{"compound": "CuAl2 (θ phase) (211) twin boundary with Al on Cu sites", "system": "0.74 nm² per antisite atom", "method": "PBEsol", "remark": "not checked against measurements", "lowest segregation energy, referenced to a substitutional site in bulk CuAl2 (negative values favour segregation) [eV]": -0.38}